DFT results

Ti3PdN (space group Pm-3m, #221); DFT (r2SCAN); V/N: 13.7 Å³/atom
La2PtCu5 (space group Cmcm, #63); DFT (r2SCAN); unscreened Drude plasma energy: 3.48 eV; unscreened plasma energy (minimum over polarisation directions): 2.39 eV; energy of the lowest plasmon mode: 11.82 eV; −Re(ε)/Im(ε) at a wavelength of 633 nm: 0.42; solar absorptance of an opaque sample: 38 %; T_lum (film thickness 10 nm): 34 %
Li3Ce2USe6 (space group C2/m, #12); DFT (r2SCAN); average QTAIM charge of Li: 0.91 e; average QTAIM charge of Ce: 1.77 e; average QTAIM charge of U: 1.85 e; average QTAIM charge of Se: -1.36 e
Sc2CoCu (space group P4/mmm, #123); DFT (r2SCAN); electronic density of states at the Fermi level N(EF): 0.52 per eV per atom
BiCrTaO6 (space group Cmm2, #35); r2SCAN+U; total magnetic moment per atom: 0.00 Bohr magnetons per atom
Sc2PdAl3 (space group P63/mmc); DFT (r2SCAN); magnetisation μ0M: 0.11 T; P(EF): 49 %
Sc4CoPdCu2 (space group R-3m, #166); DFT (r2SCAN); average QTAIM atomic volume of Sc: 11.2 Å3; average QTAIM atomic volume of Co: 22.2 Å3; average QTAIM atomic volume of Pd: 26.2 Å3; average QTAIM atomic volume of Cu: 20.9 Å3
C8H14CaN4O8S2 (space group P-1); r2SCAN+rVV10; me* at 27° from [10−1]: 3.9 mₑ; me* at 17° from [101]: 5.9 mₑ; me* at 10° from the (010) plane normal: 9.5 mₑ
In6SnBi2 (space group C2/m, #12), 119Sn Mössbauer effect; r2SCAN+rVV10; Sn Mössbauer shift δ (w.r.t. CaSnO3 or SnO2): 2.65 mm/s; Sn quadrupole splitting: 1.15 mm/s; EFG Vzz (Sn): -12.4 ×10²¹ V/m²; Sn-site field-gradient asymmetry parameter: 0.85
Ag2Zn3Ga8 (space group Cmmm, #65); DFT (r2SCAN); volume-normalized absorption cross section of a small nanosphere in water (400–700 nm): 7.4 μm²/μm³; volume-normalized absorption cross section of a small nanosphere in water (700–1350 nm): 1.9 μm²/μm³
PbCuO2Cl (space group Cmcm, #63); r2SCAN+U; EFG Vzz (O): -10.5 ×10²¹ V/m²; O-site field-gradient asymmetry parameter: 0.04; magnitude of e²qQ/h at the O site: 6.50 MHz; highest NQR transition frequency for O: 1.95 MHz; EFG Vzz (Cl): -1.60 ×10²¹ V/m²; Cl-site field-gradient asymmetry parameter: 0.57
ScMgSn2 (space group I4/mmm, #139); DFT (r2SCAN); 3d-projected electron count per Sc site in the occupied bands: 2.1; band center ε_3d − EF of occupied Sc states: -1.65 eV; 5s-projected electron count per Sn site in the occupied bands: 1.5; band center ε_5s − EF of occupied Sn states: -7.57 eV; 5p-projected electron count per Sn site in the occupied bands: 3.1; band center ε_5p − EF of occupied Sn states: -3.21 eV